DFT results

formula  space group  theory  heat of formation [eV/atom]
rhombohedral LiZnTiRuO₆  R3  r2SCAN+U  -2.08
monoclinic InSnBSe₅  C2/m  r2SCAN+rVV10  -0.37
tetragonal Sc₃Ge  I4̄  r2SCAN  -0.56
Rb3Nb2S11  P21/c  HSEsol  -0.96
cubic LuPd₂  Fd3̄m  r2SCAN  -0.81
monoclinic Ba₂O(O₂)  C2/m  r2SCAN  -2.35
Cr2P  Pnma  r2SCAN  -0.38
monoclinic ScAs₃Se₆  P2/m  r2SCAN+rVV10  -0.58